## akimotoite (MgSiO3)
GLLB-SC results
electron effective mass: 0.44 m₀